First-principles data

| formula | symmetry | system | method | remark | result |
|---|---|---|---|---|---|
| Cr6C3N | C2/m | - | r2SCAN | metallic, and in good metals electrons carry most of the heat | ratio of bulk modulus to shear modulus 1.36; vl 7.55 km/s; speed of sound (transverse waves) 4.60 km/s; Debye-averaged speed of sound 5.08 km/s; characteristic Debye temperature Θ 718 K; minimum lattice thermal conductivity 2.1 W m-1 K-1 |
| Y6Se5 | C2/m | - | r2SCAN+rVV10 | - | elastic shear modulus 36.2 GPa; Young's modulus of elasticity 94.1 GPa; Poisson's coefficient ν 0.30; crystal density 5.61 g/cm^3; bulk modulus 78.3 GPa; universal elastic anisotropy (AU) 1.2 |
| triclinic AgNiO(AsO4) | No. 2 | - | r2SCAN+U | - | ∂Eg/∂p 3.3 meV/GPa; computed slope of Eg versus the natural logarithm of volume -0.22 eV; computed direct band gap deformation potential ∂Eg,dir/∂ln V -0.40 eV; d(log moment)/d(log volume) 0.41; bulk modulus 66.0 GPa |
| panichiite ((NH4)2SnCl6) | - | 119Sn Mössbauer spectrum | r2SCAN+rVV10 | - | Sn IS vs. CaSnO3 or SnO2 0.66 mm/s; Sn Mössbauer ΔEQ 0.00 mm/s |
| trigonal YCuZnP2 | No. 156 | - | r2SCAN | - | mean Bader charge on yttrium atoms 1.83 e; mean Bader charge on copper atoms 0.24 e; mean Bader charge on zinc atoms 0.65 e; mean Bader charge on phosphorus atoms -1.36 e |
| monoclinic Ca2ZnAsP | No. 11 | - | HSE06 | - | computed lowest direct bandgap 1.14 eV; computed band-gap energy (incl. SOC) 1.10 eV |
| orthorhombic Fe2PdP | No. 63 | - | r2SCAN | - | Fe 3d orbital occupancy per atom 6.7; band center ε_3d − EF of occupied Fe states -2.68 eV; Pd 4d orbital occupancy per atom 9.2; band center ε_4d − EF of occupied Pd states -3.42 eV; P 3p orbital occupancy per atom 3.9; band center ε_3p − EF of occupied P states -5.41 eV |
| Mg4In | Imma | - | r2SCAN | - | crystal density 3.13 g/cm^3 |
| C6H5NO4S | P21/c | - | HSE06 | - | computed energy gap 3.3 eV |
| La5Rh2Ga | I4/mcm | - | r2SCAN | - | density of electronic states at εF 0.94 per eV per atom |
| Ag2Au8Al | C2/m | - | r2SCAN | - | avg. Im ε_inter for λ from 800 to 2500 nm 35 |
| rhombohedral SrY3Al8 | No. 160 | - | r2SCAN | - | real part ε1 of the complex permittivity for 633 nm light 1.7; imaginary permittivity ε″ at 633 nm 31 |
| CeNiF6 | Fm-3m | - | r2SCAN+U | - | Ni–F nearest-neighbor distance 1.99 Å; Ce–F nearest-neighbor distance 2.17 Å |
| hexagonal Ba2Cu6As3 | No. 189 | - | r2SCAN | - | As 4p orbital occupancy per atom 4.5; band center ε_4p − EF of occupied As states -3.08 eV |
| Ir2ZrGe | Cmcm | - | r2SCAN | - | mean Bader charge on iridium atoms -1.02 e; mean Bader charge on zirconium atoms 1.82 e; mean Bader charge on germanium atoms 0.23 e |
| rhombohedral Co2AuSn4 | No. 166 | - | r2SCAN | - | Fermi-level DOS including spin-orbit effects 0.47 per eV per atom |